{"formula": "zinc(II) chloride", "sg": "R-3m", "xc": "r2SCAN+rVV10", "maximum phonon frequency at Γ (simulation cell) [cm-1]": 266.8}
{"formula": "Ga2TaNbN4", "sg": "P3m1", "case": "P3m1 order with 10% unlike pairs", "xc": "MACE-MPA-0 (machine-learned potential)", "maximum phonon frequency at Γ (simulation cell) [cm-1]": 616.1, "total energy with respect to the P-6m2 configuration with 40% unlike-atom pairs [meV atom⁻¹]": 46.70}
{"formula": "CrMoO6", "sg": "P4/n", "xc": "r²SCAN", "remark": "doubtful: it relaxed to a cell whose proportions differ from the given one's by over 8%", "maximum phonon frequency at Γ (simulation cell) [cm-1]": 1056}
{"formula": "CrFePtAu", "sg": "Pmm2", "xc": "SevenNet-0 (machine-learned potential)", "maximum phonon frequency at Γ (simulation cell) [cm-1]": 217.0}
{"formula": "TiSnSi2O8", "sg": "Pmmn", "xc": "SevenNet-0 (machine-learned potential)", "maximum phonon frequency at Γ (simulation cell) [cm-1]": 830.8, "E − E(Immm ordering) [meV atom⁻¹]": 13.64}
{"formula": "rhombohedral gallium(III) fluoride", "case": "on the lattice of AlF3", "xc": "LDA", "maximum phonon frequency at Γ (simulation cell) [cm-1]": 651.0}
{"formula": "CsKAgInCl6", "sg": "P42/mmc", "xc": "PET-MAD-S 1.6 (machine-learned potential)", "maximum phonon frequency at Γ (simulation cell) [cm-1]": 294.4, "E − E(F-43m ordering) [meV atom⁻¹]": -1.292}
{"formula": "MnFe2Al", "sg": "I4/mmm", "case": "-0.75% biaxial strain in the (100) plane", "xc": "PBEsol", "maximum phonon frequency at Γ (simulation cell) [cm-1]": 416.4, "maximum site-projected spin moment [Bohr magnetons]": 2.042, "strain energy E_s [meV atom⁻¹]": 1.997, "mean in-plane stress σ_∥ (positive = tensile) [GPa]": -3.962}
{"formula": "rock-salt zinc monoxide", "sg": "Fm-3m", "xc": "SevenNet-0 (machine-learned potential)", "maximum phonon frequency at Γ (simulation cell) [cm-1]": 502.6}
{"formula": "BaSrRu2O6", "sg": "Pmma", "case": "Pmma order with 67% unlike pairs", "xc": "MACE-MPA-0 (machine-learned potential)", "maximum phonon frequency at Γ (simulation cell) [cm-1]": 580.0, "E − E(Imm2 ordering) [meV atom⁻¹]": -3.198}
{"formula": "KTaO3", "sg": "Pm-3m", "xc": "r²SCAN", "maximum phonon frequency at Γ (simulation cell) [cm-1]": 929.4}
{"formula": "cubic perovskite KNiF3", "sg": "Pm-3m", "case": "+1.5% biaxial strain in the (001) plane", "xc": "PBE", "maximum phonon frequency at Γ (simulation cell) [cm-1]": 447.1, "maximum site-projected spin moment [Bohr magnetons]": 1.559, "strain energy E_s [meV atom⁻¹]": 2.724, "mean in-plane stress σ_∥ (positive = tensile) [GPa]": 2.124, "lab value": "unstrained KNiF3 (cubic, Pm-3m): ordered moment = 2.2 μB (for Ni, 4.2 K)"}
{"formula": "MnSe", "sg": "R-3m", "case": "at 2 GPa", "xc": "PET-OMat-S (machine-learned potential)", "maximum phonon frequency at Γ (simulation cell) [cm-1]": 173.8}
{"formula": "Pb4SSe3", "sg": "Imma", "xc": "PET-MAD-S 1.6 (machine-learned potential)", "maximum phonon frequency at Γ (simulation cell) [cm-1]": 178.8, "E − E(P4/mmm ordering) [meV atom⁻¹]": -0.766}
{"formula": "Mo2Se3Te", "sg": "P-6m2", "case": "P3m1 order with 15% unlike pairs", "xc": "SevenNet-0+D3(BJ) (machine-learned potential)", "maximum phonon frequency at Γ (simulation cell) [cm-1]": 343.9, "total energy with respect to the P3m1 configuration with 6% unlike-atom pairs [meV atom⁻¹]": 0.880}
{"formula": "CaPdCoSb2", "sg": "P-4m2", "xc": "PET-OMat-S (machine-learned potential)", "maximum phonon frequency at Γ (simulation cell) [cm-1]": 205.6}
{"formula": "RuPtAgAl", "sg": "P-43m", "xc": "PET-OMat-S (machine-learned potential)", "maximum phonon frequency at Γ (simulation cell) [cm-1]": 253.5, "E − E(F-43m ordering) [meV atom⁻¹]": 12.42}
{"formula": "CuNbO3", "sg": "R-3c", "case": "at 6 GPa", "xc": "PET-OMAD-S (machine-learned potential)", "maximum phonon frequency at Γ (simulation cell) [cm-1]": 795.8}
{"formula": "α-arsenic", "xc": "PBE", "maximum phonon frequency at Γ (simulation cell) [cm-1]": 244.8}
{"formula": "CsCl-type MnZn", "case": "+0.8% biaxial strain in the (001) plane", "xc": "MACE-MPA-0 (machine-learned potential)", "maximum phonon frequency at Γ (simulation cell) [cm-1]": 221.8, "strain energy E_s [meV atom⁻¹]": 0.081, "mean in-plane stress σ_∥ (positive = tensile) [GPa]": 0.149}
{"formula": "ZrTaF6", "sg": "I4/mmm", "xc": "MACE-MPA-0 (machine-learned potential)", "maximum phonon frequency at Γ (simulation cell) [cm-1]": 367.3}
{"formula": "Sr2ZrSnO6", "sg": "P4/mbm", "xc": "MACE-MPA-0 (machine-learned potential)", "maximum phonon frequency at Γ (simulation cell) [cm-1]": 755.9, "E − E(I4/m ordering) [meV atom⁻¹]": 13.97}
{"formula": "Al2NP", "sg": "Ima2", "xc": "r2SCAN+D3(BJ)", "maximum phonon frequency at Γ (simulation cell) [cm-1]": 667.2, "E − E(R3m ordering) [meV atom⁻¹]": -31.86}
{"formula": "Li2TaNbO6", "sg": "C2/c", "xc": "MACE-MPA-0+D3(BJ) (machine-learned potential)", "maximum phonon frequency at Γ (simulation cell) [cm-1]": 737.5, "E − E(C2 ordering) [meV atom⁻¹]": 0.046}
{"formula": "WTeO6", "sg": "I4/m", "xc": "PET-OMat-S (machine-learned potential)", "maximum phonon frequency at Γ (simulation cell) [cm-1]": 957.2}
{"formula": "Pd", "sg": "Fm-3m", "xc": "MEAM (force field)", "maximum phonon frequency at Γ (simulation cell) [cm-1]": 202.1}
{"formula": "CaGa2", "sg": "P63/mmc", "xc": "SevenNet-l3i5 (machine-learned potential)", "maximum phonon frequency at Γ (simulation cell) [cm-1]": 203.9}
{"formula": "ZrSiC2", "sg": "P3m1", "case": "P3m1 order with 38% unlike pairs", "xc": "PET-OMat-S (machine-learned potential)", "maximum phonon frequency at Γ (simulation cell) [cm-1]": 826.0, "E − E(P63mc ordering) [meV atom⁻¹]": -56.43}
{"formula": "MoSnO4", "sg": "Cmmm", "xc": "SevenNet-0 (machine-learned potential)", "maximum phonon frequency at Γ (simulation cell) [cm-1]": 740.2}
{"formula": "HTaO3", "sg": "R-3c", "xc": "PET-OMat-S (machine-learned potential)", "maximum phonon frequency at Γ (simulation cell) [cm-1]": 1261}
{"formula": "titanium orthosilicate", "sg": "P4122", "xc": "rigid-ion Morse (force field)", "maximum phonon frequency at Γ (simulation cell) [cm-1]": 1058, "E − E(F-43m ordering) [meV atom⁻¹]": 13.17}
{"formula": "NaCrO2", "sg": "C2/m", "xc": "PBE", "maximum phonon frequency at Γ (simulation cell) [cm-1]": 542.4, "maximum site-projected spin moment [Bohr magnetons]": 2.354}